Relaxed structures from a DFT study of Be on B's site next to a vacancy of N in BN (P63/mmc); at the measured lattice

They can include metastable forms, forms that only their symmetry keeps from distorting, and reference structures, such as a clean host or a free molecule. Many lattices were held, and may come from another functional. Learned potentials proposed many of the starting structures, and made any amorphous part.

A supercell with the defect (83 B, 1 Be and 83 N atoms, charge -1, net moment 1 μB), relaxed in HSE06:
167
Lattice="-8.764 6.5056 -6.661 -8.764 6.5056 6.661 8.764 6.5056 -6.661" pbc="T T T"
B -1.051 12.272 -11.66
N -1.199 13.736 -11.661
B -6.266 9.399 -8.325
B -3.761 9.4 -8.332
B -1.258 9.401 -8.346
B 1.245 9.401 -8.345
B 3.748 9.4 -8.331
N -5.015 10.122 -8.326
N -2.511 10.123 -8.331
N -0.007 10.123 -8.34
N 2.498 10.123 -8.33
B -5.014 11.568 -8.326
B -2.509 11.568 -8.33
B -0.007 11.57 -8.346
N -6.267 12.291 -8.323
N -3.763 12.291 -8.325
N -1.26 12.291 -8.317
B -6.268 13.738 -8.319
B -3.763 13.737 -8.325
B -1.259 13.735 -8.327
N -5.015 14.46 -8.323
N -2.511 14.459 -8.326
B -5.016 15.906 -8.321
N -6.266 16.628 -8.322
N -6.345 5.069 -4.995
N -3.784 5.07 -4.994
N -1.252 5.068 -4.994
N 1.272 5.068 -4.994
N 3.804 5.07 -4.995
N 6.364 5.069 -4.995
B -7.694 5.766 -4.993
B -5.075 5.781 -4.994
B -2.521 5.785 -4.994
B 0.01 5.786 -4.994
B 2.542 5.785 -4.994
B 5.094 5.781 -4.995
N -7.545 7.23 -4.995
N -5.027 7.231 -4.994
N -2.508 7.231 -4.994
N 0.01 7.231 -4.994
N 2.528 7.231 -4.994
N 5.047 7.231 -4.996
B -6.286 7.943 -4.995
B -3.769 7.948 -4.994
B 1.27 7.95 -4.994
B 3.789 7.948 -4.995
B 6.306 7.943 -4.998
B -8.754 7.994 -4.997
B -1.25 7.95 -4.994
N -8.754 9.435 -4.997
N -6.264 9.401 -4.996
N -3.756 9.397 -4.994
N -1.245 9.397 -4.994
N 1.265 9.397 -4.994
N 3.776 9.397 -4.996
B -10.004 10.147 -4.998
B -7.504 10.147 -4.997
B -5.01 10.121 -4.995
B -2.501 10.119 -4.994
B 0.01 10.118 -4.994
B 2.521 10.119 -4.995
N -10.007 11.59 -4.998
N -7.501 11.59 -4.997
N -4.999 11.569 -4.995
N -2.495 11.565 -4.994
N 0.01 11.565 -4.995
B -8.754 12.325 -4.998
B -6.248 12.308 -4.996
B -3.748 12.292 -4.995
B -1.243 12.289 -4.995
N -6.242 13.745 -4.997
N -3.742 13.738 -4.995
N -1.241 13.737 -4.995
N -8.754 13.761 -5
B -10.012 14.5 -4.999
B -7.497 14.5 -5.001
B -4.996 14.47 -4.996
B -2.494 14.463 -4.994
N -10.051 15.917 -5
N -7.457 15.917 -5.005
N -4.982 15.914 -4.996
B -6.252 16.627 -4.998
Be -8.754 16.817 -5.009
B -2.511 2.893 -1.663
B -0.007 2.892 -1.661
N -3.763 3.617 -1.664
N -1.259 3.616 -1.662
N 1.245 3.616 -1.663
B -6.268 5.063 -1.668
B -3.763 5.063 -1.664
B -1.259 5.062 -1.66
B 1.245 5.062 -1.66
N -7.517 5.786 -1.654
N -5.014 5.785 -1.663
N -2.51 5.785 -1.661
N -0.007 5.785 -1.66
B -7.518 7.229 -1.665
B -5.014 7.231 -1.663
B -2.51 7.232 -1.657
B -0.007 7.232 -1.653
N -8.771 7.953 -1.665
N -6.266 7.954 -1.664
N -3.762 7.954 -1.661
N -1.258 7.954 -1.657
N 1.245 7.954 -1.658
B -11.275 9.399 -1.667
B -8.771 9.398 -1.669
B -6.266 9.399 -1.666
B -3.761 9.4 -1.659
N -12.527 10.122 -1.666
N -10.023 10.122 -1.668
N -7.519 10.122 -1.667
N -5.015 10.122 -1.665
N -2.511 10.123 -1.661
N -0.007 10.123 -1.651
B -15.032 11.569 -1.662
B -12.527 11.568 -1.666
B -10.023 11.568 -1.67
B -7.519 11.568 -1.67
B -5.014 11.568 -1.665
B -2.51 11.568 -1.662
N -13.778 12.291 -1.667
N -11.274 12.291 -1.668
N -8.771 12.29 -1.67
N -6.267 12.291 -1.668
N -3.763 12.291 -1.666
N -1.26 12.291 -1.676
B -13.778 13.737 -1.666
B -11.273 13.738 -1.673
B -8.771 13.738 -1.677
B -6.268 13.738 -1.672
B -3.763 13.737 -1.666
B -1.259 13.735 -1.665
N -15.03 14.459 -1.666
N -12.526 14.459 -1.668
N -10.022 14.459 -1.673
N -7.519 14.459 -1.673
N -5.015 14.459 -1.668
N -2.511 14.459 -1.666
B -1.258 9.401 -1.645
B 1.245 9.401 -1.646
B -0.007 11.57 -1.646
N -2.48 2.895 1.664
B -3.735 3.615 1.665
N -6.249 5.06 1.666
N -3.745 5.063 1.664
B -7.501 5.784 1.666
B -4.996 5.786 1.665
B -2.496 5.802 1.663
N -7.503 7.232 1.666
N -5.003 7.232 1.665
N -2.502 7.239 1.663
B -8.754 7.956 1.666
B -6.25 7.957 1.666
B -3.748 7.964 1.664
N -11.255 9.405 1.667
N -8.754 9.404 1.667
N -6.253 9.405 1.666
N -3.763 9.408 1.665
B -12.513 10.13 1.667
B -10.008 10.127 1.667
B -7.5 10.127 1.667
B -4.995 10.13 1.666
B -2.493 10.121 1.664
N -7.517 5.786 4.986
B -7.519 7.229 4.996
N -8.771 7.953 4.995
